DFT results

With LDA, we obtain for MnPbPd₂ in Fm-3m (+2.4% biaxial (001) strain at constant perpendicular cell length) a DOS within ~0.2 eV of EF of 0.581 states/eV per atom, an average band velocity magnitude at EF of 5.364 10⁵ m/s, a spin polarization near EF of -5.31 % and a largest local magnetic moment (spin contribution) of 4.023 Bohr magnetons. With HSE, we obtain for GaScY in P4/nmm (in the YScSn lattice) a DOS within ~0.2 eV of EF of 0.787 states/eV per atom.